{"compound": "MnSr3Si2O8", "space_group": "#164", "system": "(0001) slab, O termination above a half-occupied layer of Sr and Si, from the bulk band edges", "method": "HSE06", "valence band maximum below the vacuum level [eV]": 5.96}
{"compound": "Sn3Zn3Cu6Se4S8", "space_group": "#8", "system": "(20-1) slab, Cu6Se4S2 termination above Zn3Sn3S6, from the bulk band edges", "method": "HSE06", "valence band maximum below the vacuum level [eV]": 6.12}